Computed values

With DFT-r2SCAN, we obtain for Ir4LaSr (No. 216) a La 5d electron count per atom (filled states) of 2.3, a lanthanum 5d band centre (filled states only, Fermi level at zero) of -2.85 eV, a La 4f electron count per atom (filled states) of 0.3, a lanthanum 4f band centre (filled states only, Fermi level at zero) of -1.81 eV, an Ir 5d electron count per atom (filled states) of 8.0 and an iridium 5d band centre (filled states only, Fermi level at zero) of -2.54 eV.
With DFT-r2SCAN, we obtain for InRh3S2Sn (No. 166) a ρλ along the worst axis of 103 ×10⁻¹⁶ Ω m².
Calculations on AuCu2Hf3 (No. 99) with DFT-r2SCAN yield an elastic stiffness C11 of 187 GPa, an elastic stiffness C12 of 109 GPa, an elastic stiffness C13 of 119 GPa, an elastic stiffness C33 of 188 GPa, an elastic stiffness C44 of 67.8 GPa and an elastic stiffness C66 of 70.6 GPa.
Calculations on Pd4Pt3Zn2 (No. 12) with DFT-r2SCAN yield an elastic stiffness C11 of 245 GPa, an elastic stiffness C12 of 170 GPa, an elastic stiffness C13 of 178 GPa, an elastic stiffness C22 of 248 GPa, an elastic stiffness C23 of 179 GPa and an elastic stiffness C33 of 239 GPa.
Calculations on Au5Ba2Ge (No. 44) with DFT-r2SCAN yield an average Ba Bader charge of 1.40 e, an average Au Bader charge of -0.62 e and an average Ge Bader charge of 0.33 e.
Calculations on Fr5TlF6 (C2/m) with DFT-HSE06 yield a calculated band-gap energy of 6.0 eV.
With DFT-r2SCAN, we obtain for CoCuMn4S8 (No. 216) an enthalpy of formation of -0.8 eV per atom.
Calculations on Rb3Pb2Br2Cl5 (I4/mmm) with r²SCAN+rVV10 yield a first-neighbor distance r(Pb–Cl) of 2.80 angstrom, a first-neighbor distance r(Pb–Br) of 2.94 angstrom, a first-neighbor distance r(Rb–Br) of 3.34 angstrom and a first-neighbor distance r(Rb–Cl) of 3.61 angstrom.
With DFT-HSE06, we obtain for Br5Li2Mn (No. 8) a calculated smallest direct band-gap energy E_g,dir of 1.68 eV.
Calculations on Ca3Ce2TiP6 (C2/m) with DFT-r2SCAN yield a centre of gravity of the occupied P 3p states with respect to the top of the valence band of -1.68 eV.
With DFT-r2SCAN, we obtain for Ba2In3Sn (No. 8) a N(E_F) with SOC of 0.38 per eV per atom.
Calculations on Au2Br4Cd (No. 121) with r²SCAN+rVV10 yield an energy separation between the two highest valence bands of 0.00 eV.
Calculations on GdPdSb (No. 186) with DFT-r2SCAN yield an elastic stiffness C11 of 158 GPa, an elastic stiffness C12 of 88.1 GPa, an elastic stiffness C13 of 57.4 GPa, an elastic stiffness C33 of 121 GPa and an elastic stiffness C44 of 54.2 GPa.
Calculations on AgInF4 (Cmmm) with DFT-r2SCAN yield a hole effective mass along the c axis of 5.0 m₀ and an a-axis hole mass m_h,a of 23 m₀.
With DFT-r2SCAN, we obtain for IrZnZr2 (No. 38) a N(E_F) with SOC of 0.61 per eV per atom and a cohesive energy E_c including the spin-orbit interaction of 5.39 eV per atom.
With DFT-r2SCAN, we obtain for F9K5Pa (No. 36) a K 3p electron count per atom (filled states) of 6.0, a centre of gravity of the occupied K 3p states with respect to the top of the valence band of -14.76 eV, a Pa 6d electron count per atom (filled states) of 1.1, a centre of gravity of the occupied Pa 6d states with respect to the top of the valence band of -7.23 eV, a Pa 5f electron count per atom (filled states) of 1.6 and a centre of gravity of the occupied Pa 5f states with respect to the top of the valence band of -2.53 eV.
With r²SCAN+U+rVV10, we obtain for RbMgMnBr5 (C2/c) an antiferromagnetic ordering temperature of 2.6 K, a mean-field ordering temperature of 3.4 K, a paramagnetic Curie–Weiss temperature of -3.4 K, a bandwidth of spin-wave excitations of 0.35 meV, a maximum spin wave speed c_max of 0.27 km s⁻¹ and a slowest spin-wave velocity v_sw of 0.14 km s⁻¹.
Calculations on AuPd9Zn2 (No. 123) with DFT-r2SCAN yield a plasma frequency of 4.81 eV, a root-mean-square Fermi velocity of 3.68 ×10⁵ m/s, a ρλ of 9.96 ×10⁻¹⁶ Ω m², a lowest free-carrier plasma energy of 4.44 eV, an ω_p,max of 4.99 eV and a resistivity × MFP along the best axis of 9.35 ×10⁻¹⁶ Ω m².
With r²SCAN+rVV10, we obtain for Cs3S6TbY2 (No. 12) an electron effective mass along a of 0.45 m₀, an effective electron mass in the b direction of 0.45 m₀ and an electron effective mass perpendicular to the ab plane of 0.57 m₀.
With DFT-r2SCAN, we obtain for Mn2TaTi (No. 225) a Curie transition temperature of 304 K, a mean-field ordering temperature of 342 K, a paramagnetic Curie–Weiss temperature of 342 K and a bandwidth of spin-wave excitations of 324 meV.
With DFT-r2SCAN, we obtain for NbFe2B2 (I4/mmm) a volume per atom of 10 Å³/atom.
Calculations on Cu2Pt2Ti (No. 12) with DFT-r2SCAN yield an absorption cross section per unit volume of a small sphere in water from 400 to 700 nm of 10 μm²/μm³ and an absorption cross section per unit volume of a small sphere in water from 700 to 1350 nm of 3.8 μm²/μm³.
Calculations on FeO8Ta2Zn2 (No. 15) with r²SCAN+U yield a volume per atom of 11 Å³/atom.
Calculations on Pb5Rh4 (No. 69) with DFT-r2SCAN yield an absorptive part of the interband relative permittivity at 3 eV of 17 and an absorptive part of the interband relative permittivity at 5 eV of 8.8.